Calculated properties

| formula | space group | case | functional | result |
|---|---|---|---|---|
| Ca3LaZn8 | P3 | neutral vacancy on the zinc sublattice (V_Zn) (site 3 of 4), 36-atom supercell, elemental reference states | PET-OMat-S (machine-learned potential) | formation energy 0.92 eV |
| Na5InO4 | Pmmn | (010) surface, 11.4 Å film | r2SCAN+D4 | electron affinity 1.91 eV |
| BiSbTe3 | - | neutral antisite bismuth on the antimony sublattice (Bi_Sb) in a sheet, 20-atom supercell, elemental reference states | r²SCAN | formation energy -0.32 eV |
| potassium hexafluoronickelate | Fm-3m | (110) surface plane, 11.4 Å slab | HSE | electron affinity 5.64 eV |